Computed values

r²SCAN+rVV10 gives Gd1 K1 O2 (R-3m) a largest atomic moment of 6.86 μB, a magnetisation of 0.00 T and a lead of parallel spins over the best other order of -4 meV per magnetic atom.